Task: estimate the HSE result for NaLi3NiTeO6 in C2, monoclinic.
Answer: maximum absolute local magnetic moment on Ni (atomic-sphere integration) 1.71 μ_B

Q: What does r²SCAN give for ZrRuPdIn in F-43m, cubic?
A: The imaginary dielectric function ε2 (interband only) at 0.5 eV is 42, the imaginary dielectric function ε2 (interband only) at 0.75 eV is 37, the imaginary dielectric function ε2 (interband only) at 1 eV is 14, the imaginary dielectric function ε2 (interband only) at 1.25 eV is 20, the imaginary dielectric function ε2 (interband only) at 1.5 eV is 19 and the imaginary dielectric function ε2 (interband only) at 2 eV is 15.

Task: estimate the r²SCAN result for CaBi(AsO4)2 in I-4, tetragonal.
Answer: main component Vzz of the EFG tensor at Ca -0.01 ×10²¹ V/m², main component Vzz of the EFG tensor at Bi 6.88 ×10²¹ V/m², asymmetry parameter of the electric field gradient at Bi 0.00, absolute value of eQV_zz/h at the bismuth nucleus 70.2 MHz and max. NQR freq. (Bi) 11.7 MHz

Q: What does r2SCAN+U give for NiRhO2 in Pmmm, orthorhombic?
A: The average Ni Bader charge is 1.04 e, the average Rh Bader charge is 0.96 e and the average O Bader charge is -1.00 e.

Task: estimate the r²SCAN result for Mg5Pt4Ag in P4/mmm, tetragonal (remark: metallic, and in good metals electrons carry most of the heat).
Answer: ratio of bulk modulus to shear modulus 2.15, longitudinal sound velocity vL 4.19 km/s, shear sound velocity 2.24 km/s, mean sound velocity vm 2.50 km/s, TD 296 K and minimum phonon thermal conductivity 0.76 W/(m·K)

Q: What does r²SCAN give for Y2ScIr4Ga3 in P-4m2, tetragonal?
A: The ρ_calc is 10.7 g/cc.

Task: estimate the r²SCAN result for ordered ScHf0.5Zr0.5As2 in P2/m, monoclinic.
Answer: main component Vzz of the EFG tensor at Hf -2.83 ×10²¹ V/m², asymmetry parameter of the electric field gradient at Hf 0.13, absolute value of eQV_zz/h at the hafnium nucleus 230 MHz, max. NQR freq. (Hf) 49.3 MHz, main component Vzz of the EFG tensor at Zr -1.16 ×10²¹ V/m² and asymmetry parameter of the electric field gradient at Zr 0.17

Task: estimate the r²SCAN result for Ni2MnSi in P4/mmm.
Answer: plasma frequency ωp 3.35 eV, root-mean-square Fermi velocity 3.38 ×10⁵ m/s, ρ0 × λ 16.7 ×10⁻¹⁶ Ω m², plasma frequency along the direction where it is lowest 2.22 eV, largest principal plasma frequency 4.88 eV and ρλ product along the best axis 8.53 ×10⁻¹⁶ Ω m²

Task: estimate the r²SCAN result for Zr5Al in Cm.
Answer: imaginary dielectric function ε2 (interband only) at 3 eV 18 and imaginary dielectric function ε2 (interband only) at 5 eV 7.0

Q: What does r2SCAN+rVV10 give for C24H24N4O4Si in P-1, triclinic?
A: The 2p orbital population per N atom (occupied states) is 3.8, the centroid of the occupied N 2p PDOS (E_VBM = 0) is -4.06 eV, the 1s orbital population per H atom (occupied states) is 0.7, the centroid of the occupied H 1s PDOS (E_VBM = 0) is -5.20 eV, the 3p orbital population per Si atom (occupied states) is 1.3 and the centroid of the occupied Si 3p PDOS (E_VBM = 0) is -7.22 eV.

Task: estimate the r²SCAN result for CaMgPt2Ga in I-4m2.
Answer: 5d orbital population per Pt atom (occupied states) 9.3, barycentre of the filled part of the Pt 5d band referenced to the Fermi energy -3.38 eV, 4s orbital population per Ga atom (occupied states) 1.5, barycentre of the filled part of the Ga 4s band referenced to the Fermi energy -6.72 eV, 4p orbital population per Ga atom (occupied states) 2.6 and barycentre of the filled part of the Ga 4p band referenced to the Fermi energy -3.50 eV

Task: estimate the r²SCAN result for Mg3Pd4Ga2 in P-3m1.
Answer: plasma frequency ωp 6.43 eV, root-mean-square Fermi velocity 8.25 ×10⁵ m/s, ρ0 × λ 10.2 ×10⁻¹⁶ Ω m², plasma frequency along the direction where it is lowest 5.34 eV, largest principal plasma frequency 6.91 eV and ρλ product along the best axis 9.04 ×10⁻¹⁶ Ω m²

Task: estimate the r²SCAN result for YOsB4 in Pbam, orthorhombic.
Answer: elastic constant C44 171 GPa, elastic constant C55 184 GPa and elastic constant C66 229 GPa

Task: estimate the r2SCAN+U result for Cs2Cu3CrF12 in R-3m.
Answer: magnetic polarization J 0.041 T

Q: What does r²SCAN give for CaLaNi2In4 in Amm2?
A: The average Ca Bader charge is 1.36 e, the average La Bader charge is 1.36 e, the average Ni Bader charge is -0.79 e and the average In Bader charge is -0.28 e.

Task: estimate the r²SCAN result for Rb3Pr2PmO6 in C2/m, monoclinic.
Answer: 2p orbital population per O atom (occupied states) 5.0 and centroid of the occupied O 2p PDOS (E_VBM = 0) -0.85 eV

Task: estimate the r²SCAN result for YIn2 in P6/mmm, hexagonal.
Answer: bare intraband plasma frequency ħω_p 4.68 eV, unscreened plasma energy (minimum over polarisation directions) 4.24 eV, lowest plasmon energy 12.76 eV, opaque-surface solar absorptance α_sol 40 %, luminous transmittance of a 10 nm thick film 18 % and width of the energy range where the principal components of Re ε differ in sign 0.00 eV

Q: What does r²SCAN give for Co2Ni2Ga in R-3m, rhombohedral?
A: The bare intraband plasma frequency ħω_p is 3.51 eV, the unscreened plasma energy (minimum over polarisation directions) is 3.45 eV, the lowest plasmon energy is 15.53 eV, the Q_LSP (−ε′/ε″) at 633 nm is 0.39, the opaque-surface solar absorptance α_sol is 37 % and the luminous transmittance of a 10 nm thick film is 24 %.

Q: What does r2SCAN+U give for La3NpO7 in P-1, triclinic?
A: The net magnetic moment μ is 0.18 Bohr magnetons per atom.

Task: estimate the r2SCAN+rVV10 result for FrK2Ag3Bi2 in R-3m, rhombohedral.
Answer: average Bader volume of Fr 44.0 Å³, average Bader volume of K 22.7 Å³, average Bader volume of Ag 28.6 Å³ and average Bader volume of Bi 45.7 Å³

Q: What does r²SCAN give for Ta4Nb4Tc in I4/mmm, tetragonal?
A: The volume is 17.5 Å³/atom.

Task: estimate the r²SCAN result for K2Ge(IO3)6 in R-3, rhombohedral.
Answer: splitting of the top two valence bands 0.00 eV

Q: What does r²SCAN give for MgRh3In2 in P-3m1, trigonal?
A: The width of the energy range where the principal components of Re ε differ in sign is 0.00 eV and the absorptive part ε2 of the interband dielectric function averaged from 800 to 2500 nm is 25.

Task: estimate the r²SCAN result for AuRhSnSe3 in Cmcm, orthorhombic.
Answer: density of states at the Fermi level 0.37 per eV per atom